DFT results

Task: estimate the M08-HX result for a neutral O vacancy (V_O) (site 1 of 8) in MgZn3W4O16 (P2) (24-site supercell).
Answer: calculated gap between filled and empty levels 3.878 eV, net spin moment of the cell 2 μB and largest spin moment on one atom 1.322 μB

Q: What does PET-OMat-S (machine-learned potential) give for Mg2STe (I-42d)?
A: The bulk modulus is 45 GPa.